Calculated properties

At the r²SCAN level, Sr3Zr2NbO9 in #164 (under uniaxial strain of +2.25% in the [11-20] direction) shows a density of states within about 0.4 eV of the Fermi energy of 0.202 states/eV per atom, an E(ε) − E(0) of 3.807 meV/atom and a uniaxial stress (tension positive) of 4.435 GPa. According to GGA-PBEsol, LiHgSi12 in #191 (remark: doubtful: it relaxed to a cell whose proportions differ from the given one's by over 8%) has a density of states within about 0.4 eV of the Fermi energy of 0.384 states/eV per atom. At the GGA-PBEsol level, AuAlS2 in #123 (+1% (010) biaxial strain) shows a density of states within about 0.4 eV of the Fermi energy of 0.330 states/eV per atom. According to GGA-PBE, HfTi5C3N3 in #6 has a density of states within about 0.4 eV of the Fermi energy of 0.320 states/eV per atom. At the DFT-LDA level, WReS2Te2 in #6 shows a density of states within about 0.4 eV of the Fermi energy of 0.373 states/eV per atom. At the GGA-PBEsol level, Hf3Nb3Al6C10 in #164 shows a density of states within about 0.4 eV of the Fermi energy of 0.202 states/eV per atom. According to GGA-PBEsol, Ni4GeSi in Pmc21 (-2.4% biaxial strain in the (100) plane, other dimensions held) has a density of states within about 0.4 eV of the Fermi energy of 0.417 states/eV per atom, an E(ε) − E(0) of 18.85 meV/atom and an average in-plane normal stress (+ tensile, − compressive) of -12.12 GPa. According to r²SCAN, TiVO4 in #30 (under uniaxial strain of -3% in the [001] direction) (remark: doubtful: the run may have ended in a false, metastable or unconverged electronic or spin state) has a density of states within about 0.4 eV of the Fermi energy of 0.377 states/eV per atom, a largest atomic spin magnetic moment of 1.037 μB, an E(ε) − E(0) of 12.09 meV/atom and a uniaxial stress (tension positive) of -6.691 GPa. According to GGA-PBE, VCo2NiSi2 in #31 has a density of states within about 0.4 eV of the Fermi energy of 0.983 states/eV per atom. At the GGA-PBEsol level, MoCu5 in #167 (-1.5% (0001) biaxial strain) shows a density of states within about 0.4 eV of the Fermi energy of 0.740 states/eV per atom, an E(ε) − E(0) of 6.351 meV/atom and an average in-plane normal stress (+ tensile, − compressive) of -5.955 GPa. At the PW91 level, ordered W0.75Mo0.25Si2 in #12 shows a density of states within about 0.4 eV of the Fermi energy of 0.125 states/eV per atom. According to rSCAN, CuGe2Zn3O6 in #99 (at the lattice parameters of CuGe2Sn3O6) (remark: doubtful) has a density of states within about 0.4 eV of the Fermi energy of 0.136 states/eV per atom. According to GGA-PBE, In5Sn7 in I4mm has a density of states within about 0.4 eV of the Fermi energy of 0.524 states/eV per atom. According to GGA-PBE, ordered TaW0.5Mo0.5Si4 in #35 (-2% (100) biaxial strain) has a density of states within about 0.4 eV of the Fermi energy of 0.233 states/eV per atom, an E(ε) − E(0) of 19.71 meV/atom and an average in-plane normal stress (+ tensile, − compressive) of -11.64 GPa. At the r2SCAN+rVV10 level, FeP in Pnma (on the lattice of FeAs) shows a density of states within about 0.4 eV of the Fermi energy of 0.305 states/eV per atom and a largest atomic spin magnetic moment of 2.092 μB. Measurements on unstrained FeP (Pnma) find an ordered moment of 0.46 μB (for Fe, 4.2 K, Fe I site). According to PBE+D3(BJ), WMo2ReSe8 in #25 (-1% (010) biaxial strain) has a density of states within about 0.4 eV of the Fermi energy of 0.218 states/eV per atom, an E(ε) − E(0) of 2.666 meV/atom and an average in-plane normal stress (+ tensile, − compressive) of -2.033 GPa.